| Crystal | Symmetry | System | Functional | Result |
|---|---|---|---|---|
| NbSn4S6Se4 | P3m1 | P substituting for Se (site 3 of 4), 1 in 12 | HSE06+D3(BJ) | density of states within about 0.4 eV of the Fermi level 0.204 states/eV per atom |
| CsSnSb | C2/m, No. 12 | V(Cs)^{0} center, calculated in a cell of 36 atoms | BEEF-vdW | density of states within about 0.4 eV of the Fermi level 0.232 states/eV per atom |
| ScHCl | R-3m, No. 166 | Bi(Sc) center, 1 in every 8 substituted | HSE06+D3(BJ) | density of states within about 0.4 eV of the Fermi level 0.059 states/eV per atom |
| Hf3TiSe4Te4 | P3m1, No. 156 | - | r²SCAN+D3(BJ) | density of states within about 0.4 eV of the Fermi level 0.302 states/eV per atom |
| A15 Ti3Pd | - | - | r2SCAN meta-GGA | density of states within about 0.4 eV of the Fermi level 1.244 states/eV per atom |
| Ba3Ti2InO9 | P-3m1 | - | vdW-DF2 | density of states within about 0.4 eV of the Fermi level 0.588 states/eV per atom; spin polarisation near the Fermi level -21.03 %; largest spin moment on one atom 0.163 μB |
| HfTaNb6 | Amm2 | - | r2SCAN meta-GGA | density of states within about 0.4 eV of the Fermi level 1.311 states/eV per atom |
| Ag8In2Sn | P-1, No. 2 | - | HSEsol | density of states within about 0.4 eV of the Fermi level 0.237 states/eV per atom |
| Ba2AuSb | P4/mmm, No. 123 | Ca(Ba) center, 1 in every 16 substituted | r2SCAN meta-GGA | density of states within about 0.4 eV of the Fermi level 0.323 states/eV per atom |
| CaNi3O4 | Pm-3n, No. 223 | - | MS-B86bl | density of states within about 0.4 eV of the Fermi level 0.302 states/eV per atom |
| TaWMo2N4 | P-3m1, No. 164 | - | HSE06 hybrid DFT | density of states within about 0.4 eV of the Fermi level 0.300 states/eV per atom |
| Mn4PSbAs2 | Cm, No. 8 | - | DFT (PBEsol) | density of states within about 0.4 eV of the Fermi level 0.692 states/eV per atom; spin polarisation near the Fermi level -38.50 %; largest spin moment on one atom 1.824 μB; energy of mixing from Mn4PAs3 and Mn4PSb3 in the Pm structure 33.57 meV/atom |